Computed values

Crystal  Symmetry  System  Functional  Remark  Result
Cu2Ni2AsP  P4mm  -  PET-OMat-S (machine-learned potential)  -  elastic constant C44 5.21 GPa; Poisson's ratio (Hill average) 0.436
intermetallic BaCdCu  P-6m2  -  BLYP  -  lowest optical phonon at the zone centre (negative if imaginary) 78.85 cm⁻¹
hcp Ir  P63/mmc  -  OFR2  -  density of states within about 0.2 eV of the Fermi level 1.179 states/eV per atom; mean Fermi velocity 5.282 10⁵ m/s
Zr2Nb2CoIrSi4  C222  -  PBEsol+SOC  -  net magnetic moment 0.13 μB per atom
rhodium boride (RhB)  Immm  -  PBEsol  -  calculated band gap 0.00 eV
La4AlGa3  Cm  +1% biaxial strain in the (001) plane  HSE06  -  calculated band gap 0.00 eV
AgGa3As2S2  P-4m2  -  PET-MAD-S 1.6 (machine-learned potential)  -  bulk modulus 63 GPa
Sc2TeSeH2  P-6m2  -  TASK  -  calculated smallest direct gap 1.330 eV
Cs2P2SO5  Imm2  -  PBEsol  without LO-TO splitting  highest zone-center phonon frequency 1223 cm⁻¹
ordered La2Se0.75S2.25  Pm  -  MACE-MPA-0+D3(BJ) (machine-learned potential)  -  transverse speed of sound in a polycrystal 2.525 km/s; elastic Debye temperature 287.1 K
rubidium beryllium arsenide (RbBe4As3)  P4/mmm  -  PET-MAD-S 1.6 (machine-learned potential)  -  elastic constant C44 30.99 GPa; Poisson's ratio (Hill average) 0.197; longitudinal speed of sound in a polycrystal 5.036 km/s; transverse speed of sound in a polycrystal 3.095 km/s; elastic Debye temperature 389.0 K
Na2InGaH4  Amm2  -  PET-OMAD-S+D3(BJ) (machine-learned potential)  -  shear modulus (Hill average) 11.45 GPa; Young's modulus (Hill average) 29.23 GPa; Poisson's ratio (Hill average) 0.277; longitudinal speed of sound in a polycrystal 3.364 km/s; transverse speed of sound in a polycrystal 1.869 km/s; elastic Debye temperature 252.1 K